Simulation summary

## ZrSr6O8 [Fm-3m]
GGA-PBEsol results
longitudinal wave speed cL in a polycrystal: 5.961 km/s
polycrystalline transverse sound velocity: 3.487 km/s
Debye temperature (elastic): 446.5 K